| Crystal | Space group | Case | Method | Result |
|---|---|---|---|---|
| Ru2TiSc | P4/mmm, tetragonal | - | GGA-PBEsol | E_form -0.6 eV/atom |
| MgCuCsTe3 | Cmcm, orthorhombic | - | r2SCAN, from the optical spectrum | plasma frequency of the conduction electrons 3.81 eV |
| In2Te3Se2 | Cm, monoclinic | - | HSE | calculated minimum vertical gap between the valence and conduction bands 2.02 eV; calculated Eg (with SOC) 1.74 eV |
| Zr5HfN5 | C2/m, monoclinic | - | r2SCAN, from the Fermi surface | direction-averaged plasma frequency 4.22 eV |
| Al7Ga5O16 | R3m, rhombohedral | temperature: 300 | Boltzmann equation in the hybrid HSE06 | HSE06 average phonon linewidth-to-frequency ratio at 300 K 1.5 %; HSE06 BTE fraction of phonon thermal conductivity arising from intermode tunneling at 300 K 12.61 % |
| CsZnF3 | P63/mmc | (11-26) surface | r²SCAN | ionisation energy 6.5 eV |
| rhombohedral perovskite CuLaO3 | - | - | r2SCAN+U with the gap of HSE06, with independent particles | k_film(365 nm) 2.10; film refractive index at 365 nm 1.86 |
| Sc8CAs6 | Fm-3m, cubic | - | a learned potential, at 300 K with vibrations, on a structure that the potential relaxed and DFT didn't | finite-temperature volume V at 300 K (MLIP, vibrations included) 20.84 Å3/atom |
| ScB3(30-32) surface | P6/mmm, hexagonal | - | r²SCAN | work function φ 2.6 eV |
| CaC | C2/c, monoclinic | - | isotropic Eliashberg theory in r2SCAN | isotropic Migdal–Eliashberg critical temperature 0.0 K |
| Be2Sn2AsP3 | C2 | - | r²SCAN | lattice thermal conductivity along the a axis at 300 K from the Boltzmann transport equation with r2SCAN 26.69 W/m-K; lattice thermal cond. κ_latt ∥ b (T = 300 K, r2SCAN, Boltzmann eq.) 27.01 W/m-K; c-axis lattice thermal conductivity at 300 K from the Boltzmann transport equation with r2SCAN 28.47 W/m-K; thermal-conductivity-weighted median phonon mean free path at 300 K from r2SCAN BTE calculations 402.1 nm; isotopically pure average lattice thermal conductivity at 300 K (r2SCAN, BTE) 30.46 W/m-K; r2SCAN BTE 4ph share of heat-carrying phonon scattering at T = 300 K 5.8 % |
| BSO4F | R3, rhombohedral | - | an optimally tuned hybrid | calculated band gap 11.7 eV |
| TaKO2F | P3121, trigonal | - | r2SCAN, for the best-conducting or the mean polarisation | energy of the lowest-lying plasmon mode for the most conducting or the mean polarization 2.51 eV |
| SnTe4 | R-3m, rhombohedral | - | rev-vdW-DF2 | calculated band gap 0.0 eV |
| NiCo2Fe3Si2 | Amm2, orthorhombic | - | r²SCAN | total magnetic moment per atom 1.4 Bohr magnetons per atom |
| Ba3Li4As4 | Immm, orthorhombic | - | Boltzmann equation in r2SCAN | relative coherence contribution to the lattice thermal conductivity at 300 K (BTE, r2SCAN) 7.36 %; r2SCAN anisotropy ratio (max/min) of the lattice thermal conductivity κL at 300 K 1.8; lattice thermal conductivity along the least conductive direction at 300 K (r2SCAN) 1.04 W/m-K; mean fractional phonon linewidth ⟨Γ/ω⟩ at T = 300 K from r²SCAN 3.0 %; orientation-averaged phonon thermal conductivity at 300 K from r²SCAN Boltzmann transport calculations 1.49 W/m-K |